Simulation summary

Q: What does r²SCAN+rVV10 give for LaSc3Te6 [P21/m]?
A: The DOS effective mass m<sub>d</sub>* of the conduction band is 1.2 m0, the N<sub>c</sub> at room temperature is 3.5e+19 cm^-3, the E<sub>CB2</sub> − E<sub>CB1</sub> is 0.20 eV, the valence-band hole effective mass is 0.47 m0, the density of states effective mass of holes is 0.81 m0 and the effective density of states at the valence band edge at room temperature is 1.8e+19 cm^-3.

Task: estimate the r²SCAN result for NdMoO<sub>4</sub>Cl [Pbam, orthorhombic].
Answer: DOS effective mass m<sub>d</sub>* of the conduction band 3.6 m0, N<sub>c</sub> at room temperature 1.7e+20 cm^-3, E<sub>CB2</sub> − E<sub>CB1</sub> 0.00 eV, valence-band hole effective mass 2.0 m0, density of states effective mass of holes 5.9 m0 and effective density of states at the valence band edge at room temperature 3.6e+20 cm^-3

Q: What does r²SCAN+U give for RbVP<sub>2</sub>O<sub>7</sub> (rubidium vanadium(III) diphosphate) [P2<sub>1</sub>/c, monoclinic]?
A: The DOS effective mass m<sub>d</sub>* of the conduction band is 5.9 m0, the N<sub>c</sub> at room temperature is 3.6e+20 cm^-3, the energy separation to the next conduction band of the same spin is 0.00 eV, the exchange splitting between the conduction band minima of the two spin channels is 1.28 eV, the valence-band hole effective mass is 33 m0 and the density of states effective mass of holes is 13 m0.

Q: What does r²SCAN+U give for calcite-type nickel carbonate?
A: The DOS effective mass m<sub>d</sub>* of the conduction band is 16 m0, the N<sub>c</sub> at room temperature is 1.5e+21 cm^-3, the energy separation to the next conduction band of the same spin is 0.12 eV, the valence-band hole effective mass is 3.8 m0, the density of states effective mass of holes is 9.8 m0 and the effective density of states at the valence band edge at room temperature is 7.7e+20 cm^-3.

Task: estimate the r²SCAN result for Ba<sub>2</sub>CaF<sub>6</sub> [Immm, orthorhombic].
Answer: DOS effective mass m<sub>d</sub>* of the conduction band 0.54 m0, N<sub>c</sub> at room temperature 9.9e+18 cm^-3, E<sub>CB2</sub> − E<sub>CB1</sub> 0.61 eV, valence-band hole effective mass 16 m0, density of states effective mass of holes 15 m0 and effective density of states at the valence band edge at room temperature 1.5e+21 cm^-3

Q: What does r²SCAN give for Sr<sub>2</sub>YBiO<sub>6</sub> [Fm-3m, cubic]?
A: The DOS effective mass m<sub>d</sub>* of the conduction band is 0.60 m0, the N<sub>c</sub> at room temperature is 1.2e+19 cm^-3, the E<sub>CB2</sub> − E<sub>CB1</sub> is 2.41 eV, the valence-band hole effective mass is 2.1 m0, the density of states effective mass of holes is 6.4 m0 and the effective density of states at the valence band edge at room temperature is 4.1e+20 cm^-3.

Q: What does r²SCAN+U give for CsFe(CO<sub>3</sub>)<sub>2</sub> [R-3, rhombohedral]?
A: The DOS effective mass m<sub>d</sub>* of the conduction band is 13 m0, the N<sub>c</sub> at room temperature is 1.2e+21 cm^-3, the energy separation to the next conduction band of the same spin is 0.04 eV, the valence-band hole effective mass is 5.2 m0, the density of states effective mass of holes is 7.2 m0 and the effective density of states at the valence band edge at room temperature is 4.8e+20 cm^-3.

Q: What does r²SCAN give for NaTlPdF6 [P42nm]?
A: The DOS effective mass m<sub>d</sub>* of the conduction band is 0.75 m0, the N<sub>c</sub> at room temperature is 1.6e+19 cm^-3, the energy separation to the next conduction band of the same spin is 0.27 eV, the valence-band hole effective mass is 16 m0, the density of states effective mass of holes is 14 m0 and the effective density of states at the valence band edge at room temperature is 1.3e+21 cm^-3.

Task: estimate the r²SCAN result for LaCmZr<sub>2</sub>O<sub>7</sub> [Imma, orthorhombic].
Answer: DOS effective mass m<sub>d</sub>* of the conduction band 0.77 m0, N<sub>c</sub> at room temperature 1.7e+19 cm^-3, energy separation to the next conduction band of the same spin 0.60 eV, valence-band hole effective mass 7.7 m0, density of states effective mass of holes 14 m0 and effective density of states at the valence band edge at room temperature 1.2e+21 cm^-3

Task: estimate the r²SCAN+U+rVV10 result for Suzuki-type Na<sub>6</sub>MnBr<sub>8</sub>.
Answer: DOS effective mass m<sub>d</sub>* of the conduction band 0.38 m0, N<sub>c</sub> at room temperature 5.9e+18 cm^-3, energy separation to the next conduction band of the same spin 0.09 eV, valence-band hole effective mass 2.6 m0, density of states effective mass of holes 3.2 m0 and effective density of states at the valence band edge at room temperature 1.5e+20 cm^-3

Task: estimate the r²SCAN result for Na<sub>2</sub>BaPbO<sub>4</sub> [I-42m, tetragonal].
Answer: DOS effective mass m<sub>d</sub>* of the conduction band 0.52 m0, N<sub>c</sub> at room temperature 9.3e+18 cm^-3, E<sub>CB2</sub> − E<sub>CB1</sub> 3.67 eV, valence-band hole effective mass 3.1 m0, density of states effective mass of holes 5.3 m0 and effective density of states at the valence band edge at room temperature 3.1e+20 cm^-3

Q: What does r²SCAN give for Sr<sub>3</sub>Cu<sub>2</sub>Cd<sub>2</sub>P<sub>4</sub> [P-3m1, trigonal]?
A: The DOS effective mass m<sub>d</sub>* of the conduction band is 1.3 m0, the N<sub>c</sub> at room temperature is 3.5e+19 cm^-3, the E<sub>CB2</sub> − E<sub>CB1</sub> is 0.20 eV, the valence-band hole effective mass is 0.32 m0, the density of states effective mass of holes is 0.78 m0 and the effective density of states at the valence band edge at room temperature is 1.7e+19 cm^-3.

Task: estimate the r²SCAN result for RbAgMoO4 [P21/m].
Answer: DOS effective mass m<sub>d</sub>* of the conduction band 4.7 m0, N<sub>c</sub> at room temperature 2.5e+20 cm^-3, E<sub>CB2</sub> − E<sub>CB1</sub> 0.34 eV, valence-band hole effective mass 8.7 m0, density of states effective mass of holes 16 m0 and effective density of states at the valence band edge at room temperature 1.5e+21 cm^-3

Task: estimate the r²SCAN+rVV10 result for Ba2MgP2 [Cmc21].
Answer: DOS effective mass m<sub>d</sub>* of the conduction band 0.55 m0, N<sub>c</sub> at room temperature 1e+19 cm^-3, E<sub>CB2</sub> − E<sub>CB1</sub> 0.67 eV, valence-band hole effective mass 0.83 m0, density of states effective mass of holes 0.86 m0 and effective density of states at the valence band edge at room temperature 2e+19 cm^-3

Task: estimate the r²SCAN+rVV10 result for H<sub>2</sub>SeO<sub>3</sub> [P2<sub>1</sub>2<sub>1</sub>2<sub>1</sub>, orthorhombic].
Answer: DOS effective mass m<sub>d</sub>* of the conduction band 2.5 m0, N<sub>c</sub> at room temperature 9.8e+19 cm^-3, E<sub>CB2</sub> − E<sub>CB1</sub> 0.00 eV, valence-band hole effective mass 3.1 m0, density of states effective mass of holes 5.3 m0 and effective density of states at the valence band edge at room temperature 3.1e+20 cm^-3

Task: estimate the r²SCAN+rVV10 result for Rb2LiNp3S8 [P1].
Answer: DOS effective mass m<sub>d</sub>* of the conduction band 4.9 m0, N<sub>c</sub> at room temperature 2.8e+20 cm^-3, energy separation to the next conduction band of the same spin 0.16 eV, exchange splitting between the conduction band minima of the two spin channels 1.08 eV, valence-band hole effective mass 4.8 m0 and density of states effective mass of holes 3.8 m0

Q: What does r²SCAN give for Ca<sub>6</sub>Sn<sub>2</sub>NH [Fm-3m, cubic]?
A: The DOS effective mass m<sub>d</sub>* of the conduction band is 0.44 m0, the N<sub>c</sub> at room temperature is 7.3e+18 cm^-3, the E<sub>CB2</sub> − E<sub>CB1</sub> is 0.00 eV, the valence-band hole effective mass is 0.35 m0, the density of states effective mass of holes is 1.9 m0 and the effective density of states at the valence band edge at room temperature is 6.6e+19 cm^-3.

Q: What does r²SCAN+U give for FeV<sub>4</sub>O<sub>12</sub> [P1, triclinic]?
A: The DOS effective mass m<sub>d</sub>* of the conduction band is 18 m0, the N<sub>c</sub> at room temperature is 2e+21 cm^-3, the energy separation to the next conduction band of the same spin is 1.16 eV, the valence-band hole effective mass is 6.3 m0, the density of states effective mass of holes is 7.1 m0 and the effective density of states at the valence band edge at room temperature is 4.8e+20 cm^-3.

Q: What does r²SCAN give for Am(HF)(BF4)2F [P21/m]?
A: The DOS effective mass m<sub>d</sub>* of the conduction band is 9.2 m0, the N<sub>c</sub> at room temperature is 7e+20 cm^-3, the energy separation to the next conduction band of the same spin is 0.10 eV, the exchange splitting between the conduction band minima of the two spin channels is 2.58 eV, the valence-band hole effective mass is 22 m0 and the density of states effective mass of holes is 10 m0.

Task: estimate the r²SCAN+rVV10 result for Al<sub>3</sub>H<sub>7</sub>S [P3m1, trigonal].
Answer: DOS effective mass m<sub>d</sub>* of the conduction band 4.5 m0, N<sub>c</sub> at room temperature 2.4e+20 cm^-3, E<sub>CB2</sub> − E<sub>CB1</sub> 1.42 eV, valence-band hole effective mass 2.3 m0, density of states effective mass of holes 4.7 m0 and effective density of states at the valence band edge at room temperature 2.5e+20 cm^-3

Q: What does r²SCAN give for Cs<sub>3</sub>(NH<sub>3</sub>)<sub>4</sub>H<sub>3</sub> [I-43d, cubic]?
A: The DOS effective mass m<sub>d</sub>* of the conduction band is 2.5 m0, the N<sub>c</sub> at room temperature is 9.8e+19 cm^-3, the E<sub>CB2</sub> − E<sub>CB1</sub> is 0.04 eV, the valence-band hole effective mass is 17 m0, the density of states effective mass of holes is 20 m0 and the effective density of states at the valence band edge at room temperature is 2.2e+21 cm^-3.

Q: What does r²SCAN give for Zr2Pd2AlBi [I-42d]?
A: The DOS effective mass m<sub>d</sub>* of the conduction band is 0.80 m0, the N<sub>c</sub> at room temperature is 1.8e+19 cm^-3, the E<sub>CB2</sub> − E<sub>CB1</sub> is 0.00 eV, the valence-band hole effective mass is 1.4 m0, the density of states effective mass of holes is 5.0 m0 and the effective density of states at the valence band edge at room temperature is 2.8e+20 cm^-3.

Task: estimate the r²SCAN+rVV10 result for rubidium strontium chloride (RbSrCl3) [Pnma].
Answer: DOS effective mass m<sub>d</sub>* of the conduction band 0.42 m0, N<sub>c</sub> at room temperature 6.9e+18 cm^-3, E<sub>CB2</sub> − E<sub>CB1</sub> 0.86 eV, valence-band hole effective mass 14 m0, density of states effective mass of holes 12 m0 and effective density of states at the valence band edge at room temperature 1.1e+21 cm^-3

Task: estimate the r²SCAN+rVV10 result for La2ZnSe4 [P21/m].
Answer: DOS effective mass m<sub>d</sub>* of the conduction band 0.40 m0, N<sub>c</sub> at room temperature 6.3e+18 cm^-3, E<sub>CB2</sub> − E<sub>CB1</sub> 1.29 eV, valence-band hole effective mass 0.53 m0, density of states effective mass of holes 0.93 m0 and effective density of states at the valence band edge at room temperature 2.3e+19 cm^-3